Crystal, Symmetry, Method, Heat of formation [eV/atom]
LiAgAl2Se4, "I-42m, No. 121", DFT-HSE06, -0.99